First-principles data

WC run on BaSrIn₂ (R3m, #160) finished: atomic volume = 36.9 Å³/atom
BEEF-vdW run on anticotunnite dimagnesium silicide, uniaxially strained by -0.8% along [001] finished: density of states within about 0.4 eV of the Fermi energy = 0.207 states/eV per atom, E_strain = 0.420 meV atom⁻¹, σ_uniaxial (tensile > 0) = -0.932 GPa
HSEsol run on W₃MoS₂Se₄Te₂ (P3m1, #156) (remark: doubtful) finished: calculated bandgap energy = 0.38 eV
HSE06 run on TlSe-type InGaSe₂, uniaxially strained by +1.6% along [110] finished: calculated minimum direct energy gap = 0.362 eV, E_strain = 0.658 meV atom⁻¹, σ_uniaxial (tensile > 0) = 0.499 GPa
r2SCAN run on Hf₂Pd₂GaBi (P4̄m2, #115) finished: bulk modulus B_0 = 131 GPa
BEEF-vdW run on Mg₂ScSbO₆ (R3, #146) finished: atomic volume = 11.4 Å³/atom
PBEsol run on Y₂MnZrS₆ (R3, #146), -0.8% (101̄0) biaxial strain finished: total magnetic moment per atom = 0.50 μB per atom
SevenNet-0 (machine-learned potential) run on Cr₄C₃O (Cmmm, #65) (remark: doubtful: it relaxed to a cell whose proportions differ from the given one's by over 8%) finished: minimum optical phonon frequency ω_min at the Γ point (imaginary modes negative) = 129.7 cm-1
HSE06 run on Sn₃Si₅C₆Ge₂ (P3m1, #156), -0.8% (0001) biaxial strain finished: density of states within about 0.4 eV of the Fermi energy = 0.105 states/eV per atom
rev-vdW-DF2 run on Sn2PtTe6 (P-3m1) finished: calculated bandgap energy = 0.00 eV
r2SCAN run on SiGe₇ (P4̄m2, #115), external pressure of 6 GPa finished: atomic volume = 21.0 Å³/atom
PBEsol run on NaLiHgTe₂ (I4̄m2, #119) (remark: doubtful: the gap is so narrow that the bands may be inverted) finished: electron effective mass = 0.05 mₑ
r2SCAN run on Bi₂AsTe (R3̄m, #166) finished: atomic volume = 30.1 Å³/atom
PBEsol run on VPd₆In (P4/mmm, #123) finished: calculated bandgap energy = 0.00 eV
r2SCAN run on Mg2MoO5 (Cmcm), at 15 GPa finished: atomic volume = 10.7 Å³/atom
PBEsol+DMFT run on Pd₃Au (Cmmm, #65) finished: largest persistent d-electron local moment in the paramagnet = 0.119 Bohr magnetons, max. instantaneous d moment = 0.701 Bohr magnetons, quasiparticle mass enhancement = 1.203